DFT results

| formula | symmetry | case | method | result | measured |
|---|---|---|---|---|---|
| Ge5SnS5Te | P3m1 | - | hybrid DFT (HSE06) | calculated minimum direct band gap 1.136 eV | - |
| RbAu | Fm-3m | - | ωB97X | calculated minimum direct band gap 6.354 eV | - |
| ordered Mg0.5Hg0.5S | Cm | - | PBE0 | calculated minimum direct band gap 3.111 eV | - |
| Li2MgBr4 | Cmmm | +1.5% shear strain between [100] and [001] | PBE0 | calculated minimum direct band gap 6.531 eV; energy difference ΔE with respect to the unstrained lattice 0.151 meV per atom; shear stress component 0.135 GPa | - |
| GaBP2 | P-4m2 | -0.8% strain applied along the [100] axis | EV93 | calculated minimum direct band gap 0.960 eV | - |
| Ca2AsI | R-3m | - | LAK | calculated minimum direct band gap 2.278 eV | - |
| Mg2InAl3O8 | R-3m | - | mBEEF | calculated minimum direct band gap 4.595 eV | - |
| RbLaTl2I6 | R3 | - | hybrid DFT (HSE06) | calculated minimum direct band gap 4.016 eV | - |
| Mg2GeO4 | Fd-3m | - | PBEsol+D3(BJ) | calculated minimum direct band gap 3.380 eV | Mg2GeO4 (spinel, Fd-3m): optical gap 5.1 eV (film, spectroscopic ellipsometry) |
| CuCd2AlSe4 | I-42m | - | optB88-vdW | calculated minimum direct band gap 0.666 eV | - |
| BaSrAuSb | F-43m | - | DFT-PBEsol | calculated minimum direct band gap 0.869 eV | - |
| LiMgBN2 | I-4m2 | - | hybrid DFT (HSE06) | calculated minimum direct band gap 4.628 eV | - |